Calculations on a Zn dopant on a Ti site in titanium nitride [Fm-3m] (chemical potentials bounded by the elemental phases or spontaneous vacancy formation, competing compounds not considered) with PBEsol on r²SCAN geometries (remark: not checked against measurements) yield an E_sol(Zn), Ti-rich, μ_Zn = E_bulk(Zn) of 3.15 eV and an E_sol(Zn), N-rich, μ_Zn = E_bulk(Zn) of 0.61 eV. Calculations on interstitially incorporated Ag in amorphous SiO2 (q = +2, midgap Fermi level, mean over the most stable site in each supercell) with r2SCAN (remark: not checked against measurements; a learned potential made the glass; an electronic state is unsure) yield a formation energy with μ_Ag = E(bulk Ag) of 5.75 eV and an E_sol vs. isolated Ag atom of 2.88 eV. Calculations on one CO molecule in amorphous Si40C44H60 (SiC:H, [H] = 42 at.%) (energetically preferred site in one glass model, centered 2.08 Å from the nearest atom of the unperturbed network, closest approach C–H at 2.01 Å) with rev-vdW-DF2 on r²SCAN+rVV10 geometries (remark: not checked against measurements; the glass is a bond-switching model; for the intact gas, which may also react with the glass) yield a solution energy E_sol (gas-phase reference, negative = bound) of 0.36 eV. With r2SCAN, we obtain for a Ta dopant on an Al site in titanium trialuminide [I4/mmm] (most favorable crystallographically distinct site, rich conditions limited only by the pure elements or spontaneous vacancies, no other intermetallics or compounds included) (remark: not checked against measurements) an E_sol(Ta), Ti-rich, μ_Ta = E_bulk(Ta) of 0.08 eV and an E_sol(Ta), Al-rich, μ_Ta = E_bulk(Ta) of 0.66 eV. With r²SCAN+rVV10 on rescaled r²SCAN geometries, we obtain for interstitial F in copper dialuminide [I4/mcm] (preferred site, F with 2 Al nearest neighbors, HF as F source and H2 as by-product) (remark: not checked against measurements) an E_sol (no ZPE) of -0.40 eV and an energy of dissolution (r2SCAN ZPVE included) of -0.46 eV. With rev-vdW-DF2 on r²SCAN+rVV10 geometries, we obtain for one CO2 molecule in OSG network (SiCOH) of composition Si32C16O48H32 whose bridging units are 25% CH2 (energetically preferred site in one glass model, centered 2.76 Å from the nearest atom of the unperturbed network, closest approach O–H at 2.62 Å) (remark: not checked against measurements; the glass is a bond-switching model) a solution energy E_sol (gas-phase reference, negative = bound) of -0.39 eV. With HSE06 on r²SCAN geometries, we obtain for interstitially incorporated Cu in amorphous Al2SiO5 (q = -1, midgap Fermi level, mean over the most stable site in each supercell) (remark: not checked against measurements; a learned potential made the glass) an E_sol vs. isolated Cu atom of 0.52 eV. Calculations on interstitial O in niobium trialuminide [I4/mmm] (energetically preferred site, O with 5 Al and 1 Nb neighbors, H2O as the O source, H2 released) with r2SCAN (remark: not checked against measurements) yield an E_sol (no ZPE) of 0.92 eV and a dissolution energy including zero-point vibrational energy of 0.67 eV.